DFT results

## SrS2 (Immm)
r2SCAN+D3(BJ) results
heat of formation: -1.7 eV/atom

## Sr3Ga2SnPb (#44), on the lattice of Sr3Ga2SnGe
r2SCAN results
minimum optical phonon frequency ω_min at the Γ point (imaginary modes negative): 44.57 cm^-1

## TiMnRhSn (F-43m)
HSE06 results
remark: without LO-TO splitting
highest Γ-point phonon frequency: 262 cm^-1

## vanadium(II) selenide (#194), -1% uniaxial strain along [0001]
WC results
remark: not the ground state
magnetic moment: 1.3 μ_B/atom

## Sn2Pb3Si3 (#35)
HSE06 results
DOS near EF (about ±0.2 eV): 0.059 states/eV per atom
arithmetic mean of the Voigt and Reuss shear moduli: 26.74 GPa
VRH Young's modulus: 67.60 GPa
VRH Poisson's ratio: 0.264
polycrystalline longitudinal sound velocity: 3.616 km/s
speed of sound (shear waves, polycrystal): 2.047 km/s

## TaNbBi2 (Pmm2), +2% biaxial strain in the (010) plane
HISS results
average in-plane stress (tensile positive): 2.596 GPa

## CaInAlGe2 (#156)
PBEsol results
bulk modulus B0: 55 GPa

## InB3P2As2 (#156)
PBEsol results
volume: 15 A^3/atom

## MoRu3 (#139)
optB86b-vdW results
volume: 14 A^3/atom

## PbGeSi4 (Imm2)
PBEsol results
remark: without LO-TO splitting
highest Γ-point phonon frequency: 451 cm^-1

## BeCuGaTe3 (#8)
PBEsol results
computed VBM–CBM gap: 0.4 eV

## GaBNP (Pmc21)
r2SCAN+SOC results
computed Eg^dir: 0.852 eV

## InAl3PAs3 (#25), -3% uniaxial strain along [010], other dimensions held
r2SCAN results
ε(0): 11

## La3NAs2 (Immm)
HSE06 results
DOS near EF (about ±0.2 eV): 0.059 states/eV per atom
arithmetic mean of the Voigt and Reuss shear moduli: 43.90 GPa
VRH Young's modulus: 111.6 GPa
VRH Poisson's ratio: 0.271
polycrystalline longitudinal sound velocity: 4.720 km/s
speed of sound (shear waves, polycrystal): 2.647 km/s

## La2ScInN (#123)
PET-OMat-S (machine-learned potential) results
remark: doubtful: the cell and its end members may not have kept one structure
Sc3InN–La3InN mixing energy (Pm-3m endmembers as reference): 81.40 meV/atom

## dinickel orthosilicate spinel, +3% biaxial strain in the (111) plane
TPSS results
magnetic moment: 0.6 μ_B/atom

## HfIrCuAl (#216)
r2SCAN results
volume: 15 A^3/atom

## RaSnF6 (#148), at 3 GPa
HSE06+BSE results
ground-state direct-exciton binding energy: 2.046 eV
energy of the first bright exciton: 6.248 eV
real part of the complex refractive index at 589 nm with excitonic effects: 1.614

## CdPbSe2 (#123)
MS2 results
computed VBM–CBM gap: 0.0 eV

## Fe2Pd3Cu (#123)
WC results
magnetic moment: 1.1 μ_B/atom

## NiIn2 (#140)
r2SCAN results
DOS near EF (about ±0.4 eV): 0.461 states/eV per atom

## Ga2AlPAs2 (Cm)
PBEsol results
bulk modulus B0: 75 GPa

## ScPd2Au (#123)
BEEF-vdW results
DOS near EF (about ±0.2 eV): 0.239 states/eV per atom
mean magnitude of the group velocity on the Fermi surface: 3.564 10⁵ m/s
free-carrier plasma energy averaged over all directions: 2.719 eV
basal-plane Drude plasma energy ħω_p: 2.683 eV
intraband plasma energy for polarisation parallel to the c axis: 2.788 eV
directionally averaged resistivity–mean free path product: 37.79 10⁻¹⁶ Ω m²

## CdPb3Se3Te (R3m)
MACE-MPA-0 (machine-learned potential) results
heat of formation: -0.4 eV/atom

## MgCdSeS (#25), -1.5% biaxial strain in the (001) plane
r2SCAN results
volume: 20 A^3/atom

## Sr2BiTaO6 (#148)
optB88-vdW results
volume: 15 A^3/atom

## ZrAuCd4 (#191)
PBEsol results
remark: without LO-TO splitting
highest Γ-point phonon frequency: 173 cm^-1

## ScAl2N3 (Imm2)
PBEsol results
hole effective mass mh* harmonically averaged over directions: 2.185 m0
arithmetic mean of the Voigt and Reuss shear moduli: 72.72 GPa
VRH Young's modulus: 192.1 GPa
VRH Poisson's ratio: 0.321
polycrystalline longitudinal sound velocity: 9.069 km/s

## Pb4SSe2Te (R3m), at 6 GPa
GFN1-xTB (tight binding) results
remark: without LO-TO splitting
highest Γ-point phonon frequency: 281 cm^-1

## MgCd2ZnTe4 (#82)
r2SCAN+D3(BJ) results
remark: doubtful: it includes the strain energy of another functional's geometry
heat of formation: -0.6 eV/atom

## RbBa2TaO5 (#71)
TASK results
computed Eg^dir: 4.583 eV

## Ga2PN (#123), -1.2% biaxial strain in the (001) plane
OFR2 results
DOS near EF (about ±0.2 eV): 0.403 states/eV per atom
mean magnitude of the group velocity on the Fermi surface: 5.484 10⁵ m/s
strain energy: 2.888 meV/atom
average in-plane stress (tensile positive): -3.912 GPa